Calculated properties

formula & system & theory & remark & result \\
\hline
bare TiN(100) & reaction MoOCl4 → MoOCl3* + Cl* at a full inhibitor layer of 3-hexyne (bound by hexyne → C6H9* + ½ H2; 2.8 per nm²), less one molecule per cell,, 1.78 nm² cell & r2SCAN+rVV10 & not checked against measurements; its electronic state is in doubt & transition-state energy (relative to the separated reactants) -4.81 eV; activation barrier (from the adsorbed state) 0.62 eV; shift of the transition-state energy by the inhibitor (inhibited less uninhibited surface, each at its best site) 0.64 eV; reaction energy (from the separated reactants to the adsorbed products) -4.98 eV \\
clean copper (111) surface & reaction Ru(chd)(CO)3 → Ru(CO)3* + chd* (Ru(chd)(CO)3 = tricarbonyl(1,3-cyclohexadiene)ruthenium) at a full inhibitor layer of butanethiol (bound by BuSH → C4H9S* + ½ H2; 6.1 per nm²), at a gas pressure of 10 Pa, in a 1.48 nm² simulation cell & transition-state theory on optB88-vdW//r2SCAN+rVV10 & not checked against measurements; a surface atom is drawn up, over an unknown barrier; from a constrained structure, not a true saddle; its electronic state is in doubt; the top may be a constrained point on the way into the layer; with estimated vibrations & Arrhenius activation energy of the reaction from the adsorbed state (250 °C) 3.36 eV; log10 of the rate constant of the reaction from the adsorbed state in s⁻¹ (250 °C) -19.8; log10 of the reaction probability per collision (250 °C) -33.9 \\
amorphous HfO$_2$ with 6.7 OH/nm² & reaction FC6H4NH2* → FC6H4NH2 at a full inhibitor layer of FC6H4NH2 (bound by FC6H4NH2 + OH* → C6H5NF* + H2O; 3.3 per nm²), simulation cell cross-section 1.19 nm² & transition-state theory on ωB97M-V//r2SCAN+rVV10 & r2SCAN+rVV10 missed its lab check on layers' densities and losses; one patch of a glass that a learned potential made & Arrhenius activation energy of desorption of the gaseous product (250 °C) 1.28 eV; log10 of the rate constant of desorption of the gaseous product in s⁻¹ (250 °C) 5.7 \\
a-Si$_3$N$_4$ with 4.3 NH$_2$/nm² and 4.3 NH/nm² & reaction N-H* + Hf(NMe2)4 → N-Hf(NMe2)3* + HNMe2 (Hf(NMe2)4 = tetrakis(dimethylamido)hafnium) at a full inhibitor layer of pinacolborane (bound by HBpin + H* → BC6H12O2* + H2; 1.7 per nm²), less one molecule per cell,, at a gas pressure of 10 Pa, in a 1.16 nm² simulation cell & transition-state theory on HSE06-D3(BJ)//r2SCAN+rVV10 & not checked against measurements; its edge-sharing tetrahedra may be unusually reactive; one patch of a glass that a learned potential made; the slab has a lower form; with estimated vibrations & log10 of the reverse rate constant in s⁻¹ (250 °C) 10.8; log10 of the reaction probability per collision (250 °C) -1.9 \\
clean tungsten (110) surface & reaction C6H5S* + H2O → PhSH + OH* at a full inhibitor layer of benzenethiol (bound by PhSH → C6H5S* + ½ H2; 2.0 per nm²), at a gas pressure of 10 Pa, in a 1.48 nm² simulation cell & transition-state theory on optB88-vdW//r2SCAN+rVV10 & r2SCAN+rVV10 missed its lab check on layers' densities and losses; the loss may only thin the layer & log10 of the net rate per site in s⁻¹, ignoring competing reactions (150 °C) -27.2; log10 of the net rate per site in s⁻¹, ignoring competing reactions (250 °C) -20.5; log10 of the net rate per site in s⁻¹, ignoring competing reactions (350 °C) -16.0; log10 of the net rate per site in s⁻¹, ignoring competing reactions (450 °C) -12.7 \\
clean ruthenium (0001) surface & tetrakis(dimethylamido)hafnium adsorbed on a full inhibitor layer of (diethylamino)trimethylsilane (bound by SiMe3(NEt2) → SiC7H18N* + ½ H2; 1.9 per nm²), less one molecule per cell,, at a gas pressure of 10 Pa, in a 1.57 nm² simulation cell & transition-state theory on r2SCAN+rVV10 & not checked against measurements; the inhibitors move aside, over an unknown barrier; with estimated vibrations & log10 of the equilibrium fractional coverage by the intact molecule, ignoring reactions (250 °C) 0.0 \\
amorphous SiO$_2$ with 4.1 OH/nm² & bis(1-dimethylamino-2-propoxo)copper adsorbed, simulation cell cross-section 1.45 nm² & transition-state theory on HSE06-D3(BJ)//r2SCAN+rVV10 & not checked against measurements; one patch of a glass that a learned potential made; the slab has a lower form & Arrhenius activation energy of molecular desorption (250 °C) 2.09 eV; log10 of the rate constant of molecular desorption in s⁻¹ (150 °C) -4.8; log10 of the rate constant of molecular desorption in s⁻¹ (250 °C) -0.1; log10 of the rate constant of molecular desorption in s⁻¹ (350 °C) 3.2; log10 of the rate constant of molecular desorption in s⁻¹ (450 °C) 5.5 \\
bare cubic TaN(100), distorted & reaction HfCpCl3 → Hf(C5H5)Cl2* + Cl* (HfCpCl3 = trichloro(cyclopentadienyl)hafnium), 1.54 nm² cell & RPBE//r2SCAN+rVV10 & not checked against measurements; a structure isn't fully relaxed; its electronic state is in doubt; the ideal slab's distortion is peculiar to this cell & reaction energy (from the separated reactants to the adsorbed products, with the surface annealed) -0.89 eV \\